| compound | space group | theory | remark | formation enthalpy [eV/atom] |
|---|---|---|---|---|
| orthorhombic AuIrV5Nb | #25 | DFT-LDA | doubtful: it includes the strain energy of another functional's geometry | -0.24 |
| tetragonal Zn4Ag4Li | #139 | HSE06 hybrid DFT | - | -0.10 |
| tetragonal CuNi2Co | #123 | DFT-LDA | doubtful: it includes the strain energy of another functional's geometry | 0.01 |
| monoclinic Au4Y4Si3Ge | #8 | DFT (PBEsol) | - | -0.90 |